First-principles data

Within PW91, a two-dimensional structure of W2ReS5Se is found to have a density of states within about 0.2 eV of the Fermi level of 0.476 states/eV per atom, a spin polarisation near the Fermi level of 18.73 % and a largest spin moment on one atom of 0.312 μB.

Zr4TaC5 (space group I4/mmm) (+1.6% uniaxial strain along [100], other dimensions held) was studied in PBEsol, where its density of states within about 0.2 eV of the Fermi level equals 0.206 states/eV per atom, its energy relative to the unstrained cell equals 4.564 meV/atom and its uniaxial stress, positive in tension equals 7.502 GPa.

CoNi3Ge2Si2 (space group Pm) was studied in PBE, where its density of states within about 0.2 eV of the Fermi level equals 0.304 states/eV per atom.

θ-tantalum nitride (space group P-6m2) was studied in vdW-DF-cx, where its density of states within about 0.2 eV of the Fermi level equals 0.034 states/eV per atom.

Within PBE, V4C3N (space group Pm-3m) is found to have a density of states within about 0.2 eV of the Fermi level of 0.596 states/eV per atom.

ZrTiSe4 (space group I-4m2) (+3% uniaxial strain along [100]) was studied in r2SCAN (remark: doubtful), where its density of states within about 0.2 eV of the Fermi level equals 0.117 states/eV per atom.

Within LDA, TaW3 (space group Pm-3n) (-2% biaxial strain in the (110) plane) is found to have a density of states within about 0.2 eV of the Fermi level of 0.648 states/eV per atom, an energy relative to the unstrained cell of 17.46 meV/atom and a mean in-plane stress, positive in tension of -8.864 GPa.

Be2Ge (space group Fm-3m) was studied in PBE, where its density of states within about 0.2 eV of the Fermi level equals 0.094 states/eV per atom.